Calculated properties

compound  symmetry  case  functional  result
NiFe3B2  Fmm2, #42  -  GGA-PBE  DOS within ~0.2 eV of E_F 0.701 states/eV per atom; spin polarization P close to the Fermi level -15.17 %; max. atomic spin moment m_s 2.018 Bohr magnetons
Al2Ga  I4/mmm, #139  at p = 7.5 GPa  GGA-PBEsol  DOS within ~0.2 eV of E_F 0.363 states/eV per atom
In2Ca  P63/mmc, #194  biaxially strained by +1.5% in the (10-10) plane  PBE+D3(BJ)  DOS within ~0.2 eV of E_F 0.170 states/eV per atom
GeSiCSn  Pmm2  at 10 GPa  GGA-PBEsol  DOS within ~0.2 eV of E_F 0.240 states/eV per atom; average electron speed at the Fermi level 8.843 10⁵ m/s